Computed values

compound & symmetry & system & theory & average volume per atom [Å3/atom] \\
\hline
Li$_{3}$Cu$_{5}$Hf$_{2}$S$_{8}$ & #119 & - & DFT (PBE) & 20.2 \\
RaCa$_{2}$Bi$_{2}$ & #62 & - & r²SCAN+rVV10 & 41.8 \\
Rb$_{2}$MoF$_{6}$ & #139 & - & DFT (PBE) & 19.8 \\
NdTlSb$_{2}$ & #63 & without spin polarization & r²SCAN+rVV10 & 31.6 \\